{"compound": "NbRh contact to c-BN (001)", "method": "DFT-r2SCAN", "interfacial energy [J/m2]": 3.75}